Computed values

compound & system & method & remark & energy of the proposed path's top above the adsorbed reactant [eV] \\
\hline
reaction Ir(cod)* → Ir* + cod* on Ir(100) & cod: 1,5-cyclooctadiene & r2SCAN+rVV10//rev-vdW-DF2 & the same calculation in rev-vdW-DF2 missed its lab check; a much lower path may exist; no saddle was found on the path & 1.48 \\
reaction AlH3(N(CH3)3)* → AlH3* + N(CH3)3* on Al/Ir-terminated IrAl(110) precovered with 15.6 Ir per nm² & cell cross-section 1.02 nm^2 & r2SCAN+rVV10//rev-vdW-DF2 & the same calculation in rev-vdW-DF2 missed its lab check on clean surfaces' barriers; a bond is so stretched that an adsorbate may be little more than its pieces; an adsorbed state may be short-lived; it may split as it lands; no saddle, and the path may rise further & 2.21 \\